Compound	Space group	Theory	net magnetization [Bohr magnetons per atom]
CrCsTeO6	P312, trigonal	r2SCAN	0.00